DFT (PBEsol) predicts that V_{Ta}-mediated Si_{Ta} diffusion in bcc Ta (path: the lowest for long-range travel) (remark: a rival form or path lies close; this method missed its lab check) has a migration barrier at a hydrostatic volume change of -1.5% of 0.828 eV, a migration barrier at a hydrostatic volume change of +1.5% of 0.808 eV, a migration barrier at -2% biaxial strain in the (110) plane in the most favourable orientation of 0.747 eV, a migration barrier at +2% biaxial strain in the (110) plane in the most favourable orientation of 0.719 eV, a migration barrier at -1% strain under uniaxial stress along [100] in the most favourable orientation of 0.819 eV and a migration barrier at +1% strain under uniaxial stress along [100] in the most favourable orientation of 0.822 eV. DFT (PBEsol) gives V_{Ti}-mediated Au_{Ti} diffusion in hexagonal close-packed Ti (path: the lowest for long-range travel within one plane) (remark: a rival form or path lies close; this method missed its lab check) a migration barrier at a hydrostatic volume change of -1.5% of 0.852 eV, a migration barrier at a hydrostatic volume change of +1.5% of 0.831 eV, a migration barrier at -2% biaxial strain in the (001) plane of 0.912 eV, a migration barrier at +2% biaxial strain in the (001) plane of 0.708 eV, a migration barrier at -1% strain under uniaxial stress along [100] in the most favourable orientation of 0.793 eV and a migration barrier at +1% strain under uniaxial stress along [100] in the most favourable orientation of 0.814 eV. r2SCAN meta-GGA predicts that K migration by the interstitial mechanism in hexagonal La2O3 (P-3m1) (path: the lowest for long-range travel within one plane, charge +1) (remark: not checked against measurements) has a migration barrier at a hydrostatic volume change of -1.5% of 1.565 eV, a migration barrier at a hydrostatic volume change of +1.5% of 1.067 eV, a migration barrier at -2% biaxial strain in the (001) plane of 0.692 eV, a migration barrier at +2% biaxial strain in the (001) plane of 1.836 eV, a migration barrier at -1% strain under uniaxial stress along [100] in the most favourable orientation of 1.184 eV and a migration barrier at +1% strain under uniaxial stress along [100] in the most favourable orientation of 1.294 eV. DFT (PBEsol) predicts that vacancy-mediated vanadium diffusion on the rhodium sublattice in face-centered cubic Rh (path: the lowest for long-range travel) (remark: a rival form or path lies close; this method missed its lab check) has a migration barrier at a hydrostatic volume change of -1.5% of 1.808 eV, a migration barrier at a hydrostatic volume change of +1.5% of 1.666 eV, a migration barrier at -2% biaxial strain in the (111) plane in the most favourable orientation of 1.765 eV, a migration barrier at +2% biaxial strain in the (111) plane in the most favourable orientation of 1.511 eV, a migration barrier at -1% strain under uniaxial stress along [100] in the most favourable orientation of 1.710 eV and a migration barrier at +1% strain under uniaxial stress along [100] in the most favourable orientation of 1.637 eV. r2SCAN meta-GGA predicts that K migration by the interstitial mechanism in beta-Si3N4 (P63/m) (path: the lowest for long-range travel along one line, charge +1) (remark: not checked against measurements) has a migration barrier at a hydrostatic volume change of -1.5% of 0.099 eV, a migration barrier at a hydrostatic volume change of +1.5% of 0.093 eV, a migration barrier at -2% biaxial strain in the (001) plane of 0.128 eV, a migration barrier at +2% biaxial strain in the (001) plane of 0.072 eV, a migration barrier at -1% strain under uniaxial stress along [100] of 0.101 eV and a migration barrier at +1% strain under uniaxial stress along [100] of 0.093 eV. r2SCAN meta-GGA predicts that Zn_{i} diffusion in wurtzite AlN (path: the lowest for long-range travel within one plane, charge 0) (remark: a rival form or path lies close; not checked against measurements) has a migration barrier at a hydrostatic volume change of -1.5% of 0.412 eV, a migration barrier at a hydrostatic volume change of +1.5% of 0.354 eV, a migration barrier at -2% biaxial strain in the (001) plane of 0.345 eV, a migration barrier at +2% biaxial strain in the (001) plane of 0.436 eV, a migration barrier at -1% strain under uniaxial stress along [100] in the most favourable orientation of 0.381 eV and a migration barrier at +1% strain under uniaxial stress along [100] in the most favourable orientation of 0.430 eV. r2SCAN meta-GGA predicts that Mg_{i} diffusion in cubic BAs (F-43m) (path: the lowest for long-range travel, charge +2) (remark: not checked against measurements) has a migration barrier at a hydrostatic volume change of -1.5% of 2.155 eV, a migration barrier at a hydrostatic volume change of +1.5% of 2.047 eV, a migration barrier at -2% biaxial strain in the (001) plane in the most favourable orientation of 2.204 eV, a migration barrier at +2% biaxial strain in the (001) plane in the most favourable orientation of 1.982 eV, a migration barrier at -1% strain under uniaxial stress along [110] in the most favourable orientation of 2.078 eV and a migration barrier at +1% strain under uniaxial stress along [110] in the most favourable orientation of 2.026 eV. r2SCAN meta-GGA predicts that Ar_{i} diffusion in zincblende SiGe (an ordered alloy, path: the lowest for long-range travel, charge 0) (remark: not checked against measurements) has a migration barrier at a hydrostatic volume change of -1.5% of 1.382 eV, a migration barrier at a hydrostatic volume change of +1.5% of 1.356 eV, a migration barrier at -2% biaxial strain in the (001) plane in the most favourable orientation of 1.380 eV, a migration barrier at +2% biaxial strain in the (001) plane in the most favourable orientation of 1.335 eV, a migration barrier at -1% strain under uniaxial stress along [110] in the most favourable orientation of 1.301 eV and a migration barrier at +1% strain under uniaxial stress along [110] in the most favourable orientation of 1.290 eV. DFT (PBEsol) gives V_{Ti}-mediated Pd_{Ti} diffusion in C54-TiSi2 (path: the lowest for long-range travel) (remark: a rival form or path lies close; not checked against measurements) a migration barrier at a hydrostatic volume change of -1.5% of 4.472 eV, a migration barrier at a hydrostatic volume change of +1.5% of 4.235 eV, a migration barrier at -2% biaxial strain in the (001) plane of 4.555 eV, a migration barrier at +2% biaxial strain in the (001) plane of 4.064 eV, a migration barrier at -1% strain under uniaxial stress along [100] of 4.417 eV and a migration barrier at +1% strain under uniaxial stress along [100] of 4.277 eV. r2SCAN meta-GGA predicts that Ge migration by the interstitial mechanism in bixbyite In2O3 (Ia-3) (path: the lowest for long-range travel, charge +2) (remark: a rival form or path lies close; not checked against measurements) has a migration barrier at a hydrostatic volume change of -1.5% of 1.014 eV, a migration barrier at a hydrostatic volume change of +1.5% of 0.901 eV, a migration barrier at -1% strain under uniaxial stress along [110] in the most favourable orientation of 0.964 eV and a migration barrier at +1% strain under uniaxial stress along [110] in the most favourable orientation of 0.896 eV. r2SCAN meta-GGA gives Ge_{i} diffusion in diamond cubic Si (Fd-3m) (path: the lowest for long-range travel, charge 0) (remark: a rival form or path lies close; this method missed its lab check) a migration barrier at a hydrostatic volume change of -1.5% of 0.452 eV, a migration barrier at a hydrostatic volume change of +1.5% of 0.416 eV, a migration barrier at -2% biaxial strain in the (001) plane in the most favourable orientation of 0.380 eV, a migration barrier at +2% biaxial strain in the (001) plane in the most favourable orientation of 0.366 eV, a migration barrier at -1% strain under uniaxial stress along [110] in the most favourable orientation of 0.452 eV and a migration barrier at +1% strain under uniaxial stress along [110] in the most favourable orientation of 0.448 eV. r2SCAN meta-GGA gives Ga_{i} diffusion in rocksalt MgO (path: the lowest for long-range travel, charge +3) (remark: a rival form or path lies close; not checked against measurements) a migration barrier at a hydrostatic volume change of -1.5% of 0.771 eV, a migration barrier at a hydrostatic volume change of +1.5% of 0.750 eV, a migration barrier at -2% biaxial strain in the (001) plane in the most favourable orientation of 0.537 eV, a migration barrier at +2% biaxial strain in the (001) plane in the most favourable orientation of 0.311 eV, a migration barrier at -1% strain under uniaxial stress along [110] in the most favourable orientation of 0.700 eV and a migration barrier at +1% strain under uniaxial stress along [110] in the most favourable orientation of 0.618 eV. DFT (PBEsol) gives platinum vacancy (V_{Pt}) diffusion in Pt (Fm-3m) (path: a nearest-neighbour hop) (remark: this method missed its lab check) a migration barrier at a hydrostatic volume change of -1.5% of 1.445 eV, a migration barrier at a hydrostatic volume change of +1.5% of 1.308 eV, a migration barrier at -2% biaxial strain in the (111) plane in the most favourable orientation of 1.350 eV, a migration barrier at +2% biaxial strain in the (111) plane in the most favourable orientation of 1.259 eV, a migration barrier at -1% strain under uniaxial stress along [100] in the most favourable orientation of 1.331 eV and a migration barrier at +1% strain under uniaxial stress along [100] in the most favourable orientation of 1.268 eV. r2SCAN meta-GGA gives V_{O}-mediated C_{O} diffusion in ferroelectric orthorhombic HfO2 (path: the lowest for long-range travel along one line, charge -2) (remark: a rival form or path lies close; not checked against measurements) a migration barrier at a hydrostatic volume change of -1.5% of 3.092 eV, a migration barrier at a hydrostatic volume change of +1.5% of 2.983 eV, a migration barrier at -1% strain under uniaxial stress along [100] of 3.092 eV and a migration barrier at +1% strain under uniaxial stress along [100] of 2.974 eV. r2SCAN meta-GGA gives H migration by the interstitial mechanism in HfSiO4 (I41/amd) (path: the lowest for long-range travel along one line, charge +1) (remark: not checked against measurements) a migration barrier at a hydrostatic volume change of -1.5% of 0.370 eV, a migration barrier at a hydrostatic volume change of +1.5% of 0.377 eV, a migration barrier at -2% biaxial strain in the (001) plane of 0.342 eV, a migration barrier at +2% biaxial strain in the (001) plane of 0.409 eV, a migration barrier at -1% strain under uniaxial stress along [100] in the most favourable orientation of 0.396 eV and a migration barrier at +1% strain under uniaxial stress along [100] in the most favourable orientation of 0.413 eV. r2SCAN meta-GGA gives H_{i} diffusion in rutile GeO2 (P42/mnm) (path: the lowest for long-range travel along one line, charge +1) (remark: not checked against measurements) a migration barrier at a hydrostatic volume change of -1.5% of 0.697 eV, a migration barrier at a hydrostatic volume change of +1.5% of 0.709 eV, a migration barrier at -2% biaxial strain in the (001) plane of 0.707 eV, a migration barrier at +2% biaxial strain in the (001) plane of 0.689 eV, a migration barrier at -1% strain under uniaxial stress along [100] in the most favourable orientation of 0.733 eV and a migration barrier at +1% strain under uniaxial stress along [100] in the most favourable orientation of 0.729 eV.